DFT results

## Ba2CrO4 in Pnma, (100) surface, ending in Ba over 3 O, Cr and BaO
r²SCAN+U results
filled surface states above valence top: 0.73 eV
empty surface states below conduction bottom: 0.13 eV
tensile surface stress averaged over directions: 0.1 N/m

## (100)-oriented perovskite bismuth indate surface in Pna2₁, O termination above O and Bi
DFT-r2SCAN results
filled surface states above valence top: 0.13 eV
empty surface states below conduction bottom: 0.41 eV
tensile surface stress averaged over directions: 1.5 N/m

## C5H4N2O5Pb in P21/c, (10-1) surface, ending in H (out of CHN) over half a plane of Pb2H2O2, CN (out of CHN) and H2O2
r²SCAN+rVV10 results
filled surface states above valence top: 0.24 eV
tensile surface stress averaged over directions: 0.2 N/m

## (10-10)-oriented Ba₄Ge₃S₉Cl₂ surface in P6₃, S (out of BaS) termination above half a layer of Cl, Ba (out of BaS) and S
r²SCAN+rVV10 results
filled surface states above valence top: 0.63 eV
tensile surface stress averaged over directions: 0.3 N/m